crystal & symmetry & system & theory & remark & result \\
\hline
the gas-phase insertion SiH2I2 + GeH2 → GeH3SiHI2 & - & - & ωB97X-D3(BJ) & - & reacting Si-H bond length in reactant 1 1.48 Å; Mayer bond order of the first reactant's reacting silicon–hydrogen bond 0.94; Si Hirshfeld charge (first reactant) 0.24 e \\
quartz (silica) & P3₂21 & pair made of a substitutional Ge impurity at the Si site and a substitutional S impurity at the O site, charge -1, spin 1/2, about C1 symmetry, nucleus: Si with 4 O at 1.58 to 1.63 Å, 3.22 Å from the atom with the most spin & PBEsol on HSE06 geometries & a lower, rearranged state exists & spin-up minus spin-down electron count in the atom's Voronoi cell 0.004 electrons \\
amorphous GaZnO_x (Ga/Zn = 1/1) & - & O atom (bonded to 2 Ga and 2 Zn; 3.02 Å from the defect) at an O vacancy with one H 2.4 Å away (charge -1; as H on metal; the missing O was bonded to 1 Ga and 2 Zn; the metals nearest to the vacant site are Ga at 1.4 Å, Zn at 1.6 Å, Zn at 1.7 Å, Ga at 3.3 Å and Ga at 3.4 Å) & HSE06 on r²SCAN geometries & such values missed their lab check; a learned potential made the glass; metals trap two of the electrons & ¹⁷O NMR quadrupolar coupling parameter C_Q -3.42 MHz \\
C in place of O with additional H near the interface of amorphous SiO₂ atop amorphous InGaZnO₄ in model 2 & - & 1.9 Å into the a-InGaZnO₄ from interface 1 & HISS & one site in one model; one charge is only metastable; the glass itself may hold the carrier; its depth differs with its charge; the same calculation in HSE06 missed its lab check & Et − Ev (+1/0), a-InGaZnO₄ 3.62 eV \\